r2SCAN+rVV10 gives the reaction HBr(g) → Br(surface) + 1/2 H2(g) on TiSi₂(C54)(001), rearranged from the bare surface, at 15.3 adsorbed Br per nm² (1.57 nm² cell) (remark: not checked against measurements; a lower structure may exist; a rebuilt layer, which a real surface needn't reach; r2SCAN+rVV10's magnetism here may be an artefact) a cumulative average reaction energy up to this coverage, starting from zero of -1.10 eV.